| crystal | space group | case | functional | density of states within about 0.4 eV of the Fermi energy [states/eV per atom] |
|---|---|---|---|---|
| Ag$_4$As$_2$Ba | P4$_2$/mnm | Si on the As site (Si$_\text{As}$), on 1 of 8 sublattice sites | MGGAC | 0.219 |
| Pt$_2$Se$_{10}$Ta$_2$Zr | P3m1 | neutral Cu at an interstitial site (Cu$_\text{i}$), 45-atom simulation cell | HSE06+D3(BJ) | 0.125 |